MoReTe4, sheet
functional: PBE
density of electronic states g(E) within roughly 0.2 eV on either side of the Fermi level: 0.370 states/eV per atom

B2 ZrRu in Pm-3m
functional: PBEsol
density of electronic states g(E) within roughly 0.2 eV on either side of the Fermi level: 0.313 states/eV per atom
Fermi velocity averaged over the Fermi surface: 6.887 10⁵ m/s
Voigt–Reuss–Hill shear modulus: 84.67 GPa
polycrystalline Young's modulus (Hill): 222.4 GPa
elastic stiffness c11: 355.4 GPa
elastic stiffness c12: 120.5 GPa

orthorhombic TiGeSi in Fdd2, orthorhombic
functional: WC
density of electronic states g(E) within roughly 0.2 eV on either side of the Fermi level: 0.373 states/eV per atom

monoclinic AuPdCo₂Ge₄ in Pm, monoclinic
functional: PBEsol
density of electronic states g(E) within roughly 0.2 eV on either side of the Fermi level: 0.443 states/eV per atom